Computed values

| formula | space group | case | method | result | lab value |
|---|---|---|---|---|---|
| ScHfSbO6 | P312 | temperature: 300, grain: 20 | DFT-r2SCAN | lattice thermal conductivity in its best direction at 300 K by the Boltzmann equation in r2SCAN 7.45 W/(m K); mean lattice thermal conductivity with one isotope of each element at 300 K by the Boltzmann equation in r2SCAN 7.19 W/(m K); share of the heat-carrying phonons' scattering that is by four-phonon collisions at 300 K by the Boltzmann equation in r2SCAN 3.5 %; free path beyond which half of the heat is carried at 300 K by the Boltzmann equation in r2SCAN 37.0 nm; lattice thermal conductivity along a at 300 K by the Boltzmann equation in r2SCAN 7.45 W/(m K); lattice thermal conductivity along b at 300 K by the Boltzmann equation in r2SCAN 7.45 W/(m K) | - |
| Cu₂ZnSiSe₃S | Cm, no. 8 | - | DFT-r2SCAN | lattice thermal conductivity along a at 300 K by the Boltzmann equation in r2SCAN 5.29 W/(m K); lattice thermal conductivity along b at 300 K by the Boltzmann equation in r2SCAN 5.22 W/(m K); lattice thermal conductivity along c at 300 K by the Boltzmann equation in r2SCAN 5.22 W/(m K); free path beyond which half of the heat is carried at 300 K by the Boltzmann equation in r2SCAN 163.9 nm; mean lattice thermal conductivity with one isotope of each element at 300 K by the Boltzmann equation in r2SCAN 5.33 W/(m K); share of the heat-carrying phonons' scattering that is by four-phonon collisions at 300 K by the Boltzmann equation in r2SCAN 11.3 % | - |
| Ag2SO3 | P21/c | - | r2SCAN+rVV10 | shear modulus 13 GPa; Young's modulus 37 GPa | - |
| NaCl-type ScBi | - | - | r2SCAN+rVV10, quasi-harmonic to first order | thermal pressure coefficient at 300 K by r2SCAN 2.29 MPa/K; mean Grüneisen parameter at 300 K by r2SCAN with dispersion forces 1.54; mean linear thermal expansion at 300 K by r2SCAN with dispersion forces 11.8 10⁻⁶/K | - |
| Sr₄Ta₂O₉ | P3̄c1, no. 165 | - | DFT-HSE06 | computed least direct gap 5.79 eV | - |
| Sc₂HfN | P6₃/mmc, no. 194 | - | DFT-r2SCAN | magnetic moment 0.00 μB per atom | - |
| RuBe4 | Cmcm | (021) surface | DFT-PBEsol | surface energy 2.55 J/m² | - |
| Cu₂HgSiTe₃S(010) surface | Cm, no. 8 | - | DFT-r2SCAN | surface energy 0.41 J/m² | - |
| NpRu₆Al₅ | Cmmm, no. 65 | - | DFT-r2SCAN | shear modulus 87 GPa; Young's modulus 229 GPa | - |
| Li₃Ca₂SbO₆ | C2/m, no. 12 | - | DFT-r2SCAN | volume 11.6 Å³ per atom | - |
| Sc₄CoGe₈ | Pmm2, no. 25 | - | DFT-r2SCAN | shear modulus 56 GPa; Young's modulus 138 GPa | - |
| rutile GeO₂ | - | gap: HSE06, wavelength: 589, thickness: 500 | an independent-particle absorption spectrum (r2SCAN, shifted to HSE06's gap) | computed height of the onset of absorption above the band gap 0.83 eV; refractive index at 589 nm 1.93; birefringence at 589 nm 0.074 | refractive index = 2.016 (crystalline, 6-coordinated Ge, at 589 nm, mean over crystal directions if anisotropic); GeO2 (hexagonal, P3121): size of the birefringence = 0.04 |